At the r²SCAN level, an In atom (neighbours O at 2.06, 2.11, 2.16, 2.19 and 2.23 Å; nearest metal In at 3.22 Å; 4.35 Å from the defect) at an O vacancy (charge +1; the missing O was bonded to 3 In and 1 Ga; nearest metals In at 2.1 Å, In at 2.3 Å, Ga at 2.7 Å, In at 2.8 Å and In at 3.6 Å) in amorphous phase of InGaZnO4 (270 K/ps quench) (remark: not checked against measurements; a learned potential made the glass; it may ionize in a larger cell; this method's Ga and In couplings were 30 to 70% too small in two measured radicals; the isotropic part lacks core polarization; this form is never the stable one in HSE06) shows an a_iso(¹¹⁵In) of 162 MHz, a weakest principal hyperfine coupling to the indium-115 nucleus of 161 MHz, a ¹¹⁵In hyperfine coupling tensor principal component (intermediate in magnitude) of 161 MHz and a ¹¹⁵In A-tensor principal value (largest by absolute value) of 165 MHz.